{"formula": "cubic perovskite strontium zirconate", "xc": "PBE", "Poisson's ratio (Voigt–Reuss–Hill average)": 0.255, "vL (polycrystal) [km/s]": 7.261, "S-wave velocity of the polycrystalline material [km/s]": 4.165, "Debye temperature ΘD from the average sound velocity [K]": 564.1, "observed": "SrZrO3 (Pnma): Poisson's ratio 0.25"}
{"formula": "LiFeNO4", "sg": "Pnma", "xc": "PBEsol", "remark": "not the ground state", "formation energy [eV atom⁻¹]": -0.8}
{"formula": "SnGe3S2Se2", "sg": "Imm2, #44", "case": "P = 2 GPa", "xc": "PW91", "theoretical band-gap energy [eV]": 0.3}
{"formula": "In5GaNAs5", "sg": "Cm, #8", "case": "uniaxial [001] strain of +1.5%", "xc": "PBEsol", "longest N bond length in the first coordination shell [Å]": 1.987, "average transverse strain [%]": -0.493}
{"formula": "Fe3Ag2Co3Ga2", "sg": "P4mm, #99", "xc": "PBE", "formation energy [eV atom⁻¹]": 0.0}
{"formula": "BaSrZr2O6", "sg": "P4/mmm", "case": "-0.8% biaxial strain in the (110) plane", "xc": "PBE", "length of lattice vector a [Å]": 4.200, "length of lattice vector c [Å]": 8.343, "crystal density [g/cm³]": 5.680, "average nearest-neighbor distance [Å]": 2.256, "minimum first-shell coordination distance d_min of Ba [Å]": 2.950, "longest Ba bond length in the first coordination shell [Å]": 3.001}
{"formula": "Na3LiCl4", "sg": "P-43m", "xc": "PBEsol", "average volume per atom [Å³ per atom]": 27}
{"formula": "Lu4IrAuAg2", "sg": "R-3m, #166", "case": "uniaxial [0001] strain of -2.4%", "xc": "MACE-MPA-0 (machine-learned potential)", "average volume per atom [Å³ per atom]": 21}